[transition-state theory on r²SCAN+rVV10] single Ti adatom on the Pt(100) surface (remark: this method missed its lab check on barriers; the adatom is metastable, as it's lower once it enters or rearranges the surface; the prefactor is assumed, and may be tenfold off): exchange frequency per pathway with a surface atom at 25 °C = 2600 s⁻¹, exchange frequency per pathway with a surface atom at 100 °C = 180000 s⁻¹, exchange frequency per pathway with a surface atom at 250 °C = 2.3e+07 s⁻¹, exchange frequency per pathway with a surface atom at 400 °C = 3.3e+08 s⁻¹
[transition-state theory on RPBE with r²SCAN+rVV10's prefactor] isolated Al adatom on Au(111) under 1.5% biaxial compressive strain (remark: not checked against measurements; the prefactor is assumed, and may be tenfold off): exchange frequency per pathway with a surface atom at 25 °C = 9.2e+10 s⁻¹
[transition-state theory on PBEsol with r²SCAN+rVV10's prefactor] a single Mo adatom on Mo(110) with Ir in a quarter of its top layer (remark: not checked against measurements; the added element's arrangement is assumed; the prefactor is assumed, and may be tenfold off): exchange frequency per pathway with a surface atom at 25 °C = 2.7e-16 s⁻¹, exchange frequency per pathway with a surface atom at 100 °C = 1.2e-10 s⁻¹, exchange frequency per pathway with a surface atom at 250 °C = 0.00032 s⁻¹, exchange frequency per pathway with a surface atom at 400 °C = 1.2 s⁻¹
[transition-state theory on r²SCAN+rVV10 with PBEsol's prefactor] lone tungsten adatom on a pseudomorphic Ti monolayer film on Ta(110) (remark: not checked against measurements; the program warned about an electronic state; the added element's arrangement is assumed; the prefactor is assumed, and may be tenfold off): exchange frequency per pathway with a surface atom at 25 °C = 0.024 s⁻¹, exchange frequency per pathway with a surface atom at 100 °C = 17 s⁻¹, exchange frequency per pathway with a surface atom at 250 °C = 31000 s⁻¹, exchange frequency per pathway with a surface atom at 400 °C = 2e+06 s⁻¹